First-principles data

| Crystal | Case | Theory | Remark | ε_vert(+1→0) − E_VBM(Si0.25Ge0.75) [eV] | E_relax after vertical transition (+1 → 0) [eV] | Total mass-weighted displacement, +1/0 [amu^½ Å] |
|---|---|---|---|---|---|---|
| V_Ge near the interface of SiO2 on strain-relaxed Si0.25Ge0.75(001) | z = 4.7 Å into Si0.25Ge0.75, with z = 0 at interface 2, site surrounded by 3 Ge and 1 Si nearest neighbours | HSE06 | one site in one model; one charge is only metastable; a nearby site is lower; a lower state of another sort isn't counted; includes a wider rearrangement of the stack; the carrier is trapped on other atoms nearby; this method missed its lab check | -0.04 | 0.30 | 8.9 |